Computed values

We ran r2SCAN+rVV10 on HBr on AlN(10-10) with every surface Al bonded to one F and every surface N bonded to one H (non-dissociative adsorption, θ = 1.08 nm⁻²) and found that its net Bader charge of the adsorbate is 0.04 e and its vacuum level shift ΔE_vac due to adsorption is -0.13 eV.

When an ordered monolayer of the carboxylic acid C13H23F3O2 (R-COOH → RCOO* + H*, R = 12,12,12-trifluorododecyl, H* on a surface anion) on clean monoclinic ZrO2(-111) (areal density 2.25 nm⁻², 1-molecule supercell) is calculated with BEEF-vdW on rev-vdW-DF2 geometries (remark: not checked against measurements), the grafting energy per molecule from the vapour onto the ungrafted surface (favourable when negative) is -2.79 eV.